Computed values

compound; system; theory; remark; result
hydroxylated bixbyite In2O3(111), with 3.4 bridging OH per nm²; "reaction O-InMe2* + O → O-InOMe* + Me (ligand's substitution by a radical; following O-H* + InMe3 → O-InMe2* + CH4; the grafted In is bonded to one O and one OH of the surface), 1.78 nm² cell"; rev-vdW-DF2//r²SCAN+rVV10; not checked against measurements; "reaction energy ΔE, separated reactants → separated products -0.60 eV; reaction energy from separated reactants to adsorbed products, before desorption -0.94 eV; energy of desorption of the gaseous product 0.34 eV"
amorphous Si3N4 slab bearing 4.3 NH2 and 4.3 NH per square nanometer of surface; "etch step (*N)2SiF2 + HF(g) → (*N)SiF3 + *NH (HF breaking the Si-N back bond, with a neighbouring group of the surface as the proton's relay; once the site has reacted with 1 HF), site: Si, initial bonds: F 1.59 Å, F 1.60 Å, N 1.72 Å, N 1.73 Å, bond broken: 1.73 Å, cell area: 1.16 nm²"; rev-vdW-DF2//r²SCAN+rVV10; "not checked against measurements; its edge-sharing tetrahedra may be unusually reactive; one patch of a glass that a learned potential made; one site of one small amorphous model; the surface is metastable, as it has a lower form"; relative energy of the product (separated reactants = 0) -1.17 eV